Formula & Symmetry & Case & Theory & Remark & Result \\
\hline
Co$_{3}$FeMg$_{2}$ & R$\bar{3}$m, rhombohedral & neutral Co-on-Fe antisite defect, cell size N$_{atoms}$ = 24 & PBEsol+SOC & - & electronic density of states near the Fermi level (within about 0.4 eV) 1.087 states/eV per atom; net spin magnetization integrated over the cell 24.89 μB; highest spin magnetic moment among all atomic sites 2.425 μB; maximum absolute local orbital moment 0.091 μB \\
Ir$_{4}$Ru(10$\bar{1}$1) surface & R$\bar{3}$m, rhombohedral & film thickness 7.0 Å & HSE06 & - & workfunction 5.20 eV \\
Li$_{2}$O$_{4}$Rb$_{2}$Th & C2/m, monoclinic & Ta atom occupying a Th lattice site, 25% Ta substitution & r2SCAN+D3(BJ)-ATM & doubtful: the result may have an error that comes from the set-up or the analysis & highest spin magnetic moment among all atomic sites 0.089 μB \\
Ag$_{2}$In & - & slab cut parallel to the (101) plane, ~8 Å slab cut parallel to {610} of the cubic parent structure, with Sn occupying the outermost In sites & WC & - & workfunction 4.29 eV \\
Ca$_{3}$MnNiO$_{6}$ & R$\bar{3}$c, rhombohedral & neutral missing Ni atom, vs. pure elements, 44 atoms/cell & PBEsol & not the ground state & ΔE$_{f}$ 1.28 eV \\
Mg$_{2}$O$_{3}$Zn & Cmc2$_{1}$, orthorhombic & - & PBEsol & - & theoretical E$_{g}$^dir 2.487 eV \\
FeGeMn & Pmmn, orthorhombic & - & PBEsol & - & net magnetic moment μ 1.58 μB/atom \\
Ca$_{2}$Zn$_{3}$ & Immm, orthorhombic & - & optB88-vdW & - & E$_{form}$ -0.34 eV per atom \\
Ca$_{4}$Se$_{5}$Y & I4/m, tetragonal & - & TASK & - & theoretical electronic band gap 0.00 eV \\
Mo$_{2}$Ta & Fd$\bar{3}$m, cubic & - & OFR2 & doubtful: it includes the strain energy of another functional's geometry & E$_{form}$ 0.06 eV per atom \\
Sb2S2Te & R3m & sheet, 1 layer & HISS & doubtful & directionally averaged hole effective mass (harmonic mean) 0.331 mₑ \\
V3W3Cr2 & - & (010) film, about 8 Å thick ({110} on the underlying tetragonal axes), with Ta for the outermost V & PBEsol & - & average nearest-neighbor distance ⟨d$_{NN}$⟩ 2.537 Å; distance between the outermost atomic planes 6.755 Å; substituent–host nearest-neighbor distance in the film 2.605 Å \\